Simulation summary

rev-vdW-DF2 predicts that CCHCHC(C)C on the (211) surface of iridium precovered with 3.7 oxygen atoms per nm² (1.09 nm² cell) has a net charge of the adsorbed species by Bader analysis of -0.69 e, an adsorption-induced work function change of -0.64 eV and an ω_max of the adsorbate (harmonic) of 3104 cm^-1.